Simulation summary

VTaCu6Se8 (space group P-4m2) / DFT (r2SCAN) / centre of the most intense infrared absorption band: 279 cm⁻¹ / infrared intensity I_IR of the strongest IR-active phonon: 132 km/mol / infrared intensity sum: 408 km/mol / wavenumber of the highest-lying longitudinal polar phonon: 354 cm⁻¹
ε-iron oxyhydroxide / r2SCAN+U / root-mean-square displacement of iron atoms along a at 298 K: 0.061 Å / rms displacement of Fe along the b axis at 298 K: 0.067 Å / Fe c-axis RMS displacement at 298 K: 0.063 Å / root-mean-square displacement of oxygen atoms along a at 298 K: 0.072 Å / rms displacement of O along the b axis at 298 K: 0.071 Å / O c-axis RMS displacement at 298 K: 0.071 Å
Mo3Cs2O10 (space group C2/c) / DFT (r2SCAN) / highest phonon frequency ω_max: 983 cm⁻¹ / mean phonon frequency: 353 cm⁻¹ / θ_D (from mean phonon frequency): 676 K / largest gap in the phonon spectrum: 127 cm⁻¹ / zero-point energy (ZPE): 65.6 meV atom⁻¹ / specific isochoric heat capacity c_v at T = 298 K: 0.398 J/(g K)
lead diselenide (space group Pa-3), mobile holes (h⁺) / HSE06 with spin–orbit coupling / Seebeck coefficient (1e+18 cm⁻³ doping, 600 K): 341 μV/K / Seebeck coefficient (1e+19 cm⁻³ doping, 600 K): 240 μV/K / Seebeck coefficient (1e+20 cm⁻³ doping, 600 K): 97 μV/K
NbNaSe2 (space group P6_3/mmc) / DFT (r2SCAN) / ⟨ħω_LO⟩: 25 meV
BiSe2 (space group C2/m), holes / r2SCAN with spin–orbit coupling (remark: The undoped crystal's own electrons and holes change the coefficient by 10 μV/K or more up to 10¹⁹ per cm³ at 600 K and up to 10²⁰ at 900 K, and the second set's often at heavier doping and lower temperature too. Those values, of which some even have their sign reversed, hang on the gap, and on giving electrons and holes the same relaxation time. r2SCAN usually makes a gap too narrow. HSE06 gives these bands a gap of 0.45 eV) / Seebeck coefficient (1e+18 cm⁻³ doping, 900 K): -28 μV/K / Seebeck coefficient (1e+19 cm⁻³ doping, 900 K): 79 μV/K / Seebeck coefficient (1e+20 cm⁻³ doping, 900 K): 290 μV/K / Seebeck coefficient (1e+21 cm⁻³ doping, 900 K): 138 μV/K
Ba6HfO8 (space group Fm-3m) / DFT (r2SCAN) / square root of the per-axis mean-square displacement (MSD) of Ba at 298 K: 0.106 Å / square root of the per-axis mean-square displacement (MSD) of Hf at 298 K: 0.067 Å / square root of the per-axis mean-square displacement (MSD) of O at 298 K: 0.097 Å
CoAsS (space group Pmn21) / hybrid DFT (HSE06) / ε_∞: 14.4 / real part of the refractive index: 3.79 / optical birefringence: 0.057 / sub-bandgap reflectance: 0.339 / optical polarizability: 8.59 Å³ per formula unit